First-principles data

Formula; Space group; Case; Functional; Remark; Result
B3As2Sb; I-4m2; +6.75% shear strain between [001] and [110]; HSE03; -; computed E_gap 0.73 eV
Hf3Pt2Au; P4/mmm; -; PBEsol; without LO-TO splitting; top zone-centre optical mode 145 cm^-1